First-principles data

Sc6Co16Si7 [Fm-3m] / r2SCAN / atomic volume 12.7 Å³/atom
KSi2 [P-3m1] / r2SCAN+rVV10 / atomic volume 25.1 Å³/atom